First-principles data

We ran LDA on CaZnF4 (P4/mmm) (remark: doubtful: it includes the strain energy of another functional's geometry) and found that its mixing energy relative to CaF2 and ZnF2 in the Fm-3m structure is 39.43 meV atom⁻¹.